Q: What does DFT-r2SCAN give for Rb2CuAgHfTe4 in C222?
A: The ΘD (elastic) is 151.7 K and the hole effective mass mh* harmonically averaged over directions is 0.806 m₀.

Task: estimate the DFT-r2SCAN result for a substitutional Cl impurity at the S site (ClS) (next to 4 Zn) in ordered Mg0.4Zn0.6S0.8Se0.2 in I-4m2 (1 in 12).
Answer: lattice parameter a 3.952 Å, lattice parameter c 28.01 Å, average nearest-neighbor distance at the 4-coordinate dopant site 2.610 Å and relative change in mean atomic volume 2.242 %

Q: What does r2SCAN50 give for a substitutional Mo impurity at the Hg site (MoHg) in cinnabar-type mercury selenide in P3_221 (1 in 12) (remark: doubtful: the moment doesn't fit the electron count, so bands are partly filled on this k-mesh)?
A: The computed widest gap in the density of states around EF is 2.020 eV, the computed occupied-unoccupied gap is 0.000 eV, the total spin magnetic moment of the cell is 3 μB and the highest spin moment of any atom is 2.466 μB.
In the lab, undoped HgSe (F-43m) shows a band gap of 0.0 eV (zero-gap material).

Q: What does DFT-r2SCAN give for Cd substituting for Tl (next to 3 F and 3 O) in Tl3TeO3F3 in R3 (1 in 9)?
A: The total spin magnetic moment of the cell is 1 μB and the highest spin moment of any atom is 0.228 μB.

Q: What does MACE-MPA-0 (machine-learned potential) give for Co4Pt3 in I4/mmm?
A: The shear modulus (VRH average) is 105.6 GPa, the E_VRH is 276.4 GPa, the stiffness matrix element C11 is 427.8 GPa, the stiffness matrix element C12 is 109.5 GPa, the stiffness matrix element C13 is 189.6 GPa and the stiffness matrix element C33 is 330.3 GPa.

Q: What does DFT-r2SCAN give for MgNb2Rh3 in P4/mmm?
A: The computed Eg is 0.00 eV.

Task: estimate the DFT-HSE06 result for the ZrNiSi(001) surface in P4/nmm (12.7 Å film).
Answer: work function φ 3.07 eV

Task: estimate the SOGGA result for the neutral Al self-interstitial (Al_{i}) in CdAl4P4Se in R3m (40-atom cell).
Answer: computed widest gap in the density of states around EF 0.337 eV and computed occupied-unoccupied gap 0.000 eV

Task: estimate the DFT-PBEsol result for a neutral Mg-on-Cu antisite (MgCu) in haydeeite (MgH6Cu3O6Cl2) (36-atom cell).
Answer: total spin magnetic moment of the cell 5 μB and highest spin moment of any atom 0.633 μB

Q: What does HISS give for the Sc2ZnGa(110) surface in Fm-3m (4.7 Å film) (remark: doubtful: it includes the strain energy of another functional's geometry)?
A: The E_surf is 1.43 J m⁻².

Task: estimate the rev-vdW-DF2 result for NiTcBr6 in P-31m.
Answer: lattice parameter a 6.414 Å and lattice parameter c 5.961 Å

Q: What does N12 give for the (100) surface of Mg2HgZnSe4 in I-42m (5.9 Å film)?
A: The ionization potential is 5.46 eV.

Task: estimate the DFT-HSE06 result for a substitutional Bi impurity at the Ge site (BiGe) (site 2 of 2) in Zn3Ga2Ge3N8 in Cmm2 (1 in 6).
Answer: density of states within about 0.4 eV of the Fermi energy 0.053 states/eV per atom

Task: estimate the DFT-HSE06 result for the Co3AgCu2(11-20) surface in P3m1 (5.1 Å film) (remark: doubtful: the run may have ended in a false, metastable or unconverged electronic or spin state).
Answer: highest spin moment of any atom 2.235 μB

Q: What does DFT-PBEsol give for Pd3AgCu2Au2In4 in P3m1?
A: The E_form is -0.23 eV/atom.

Q: What does MACE-MPA-0 (machine-learned potential) give for Ru2TaVO8 in Imm2?
A: The compression modulus is 218 GPa.

Task: estimate the DFT-PBEsol result for the La3CSb(10-10) surface in P6_3/mmc (18.1 Å film).
Answer: E_surf 0.65 J m⁻²

Task: estimate the AM05 result for Au2GeSb in R-3m.
Answer: density of states within about 0.4 eV of the Fermi energy 0.451 states/eV per atom

Q: What does rMS-RPBEl give for an atomically thin sheet of ordered Hf0.5Ti0.5SSe in Pm (3 layers) (remark: doubtful: the gap is so narrow that the bands may be crossed or inverted)?
A: The computed minimum direct band gap is 0.214 eV.

Task: estimate the DFT-PBEsol result for the Co2Cu5(110) surface in I4/mmm (8.8 Å film).
Answer: E_surf 2.12 J m⁻²

Task: estimate the DFT-r2SCAN result for the Ca3ZnAl3Sn2(10-10) surface in P-62m (6.3 Å film).
Answer: E_surf 0.87 J m⁻²

Task: estimate the DFT-HSE06 result for K8Au4P2BiSb in Imm2.
Answer: E_form -0.51 eV/atom

Q: What does DFT-PBEsol give for a substitutional Zr impurity at the La site (ZrLa) in Rb2LaOsO6 in Fm-3m (1 in 4)?
A: The substitution energy E_sub is 0.16 eV.

Q: What does BEEF-vdW give for a substitutional Y impurity at the Ca site (YCa) (next to 3 Ag, 6 P and 3 Zn) in Ca3Ag2Zn2P4 in P-3m1 (1 in 9)?
A: The substitution energy E_sub is 0.29 eV.